DFT results

Bi5V3O15 (P1), temperature: 300; HSE06; c-axis κ_l at T = 300 K obtained by solving the BTE at the HSE06 level 0.74 W m-1 K-1
Na2BaGa2O2N2 (P4_2/m), temperature: 300; HSE06; c-axis κ_l at T = 300 K obtained by solving the BTE at the HSE06 level 9.95 W m-1 K-1
chromium dinitride (CrN2) (P6_3/mmc), temperature: 300; HSE06; c-axis κ_l at T = 300 K obtained by solving the BTE at the HSE06 level 241.57 W m-1 K-1
ZnGa2SnN4 (I-4), temperature: 300; HSE06; c-axis κ_l at T = 300 K obtained by solving the BTE at the HSE06 level 65.39 W m-1 K-1
Cu3AgP8 (P2_1), temperature: 300; HSE06; c-axis κ_l at T = 300 K obtained by solving the BTE at the HSE06 level 1.45 W m-1 K-1
LuCuO2 (R-3m), temperature: 300; HSE06; c-axis κ_l at T = 300 K obtained by solving the BTE at the HSE06 level 34.37 W m-1 K-1
GeB2O5 (C2), temperature: 300; HSE06; c-axis κ_l at T = 300 K obtained by solving the BTE at the HSE06 level 33.47 W m-1 K-1
In6WO12 (R-3), temperature: 300; HSE06; c-axis κ_l at T = 300 K obtained by solving the BTE at the HSE06 level 3.46 W m-1 K-1
PbTi2O5 (Pbam), temperature: 300; HSE06; c-axis κ_l at T = 300 K obtained by solving the BTE at the HSE06 level 1.95 W m-1 K-1
silver indium molybdate (AgInMo2O8) (P2/c), temperature: 300; HSE06; c-axis κ_l at T = 300 K obtained by solving the BTE at the HSE06 level 2.35 W m-1 K-1
germanium arsenide (GeAs) (Pbam), temperature: 300; HSE06; c-axis κ_l at T = 300 K obtained by solving the BTE at the HSE06 level 35.52 W m-1 K-1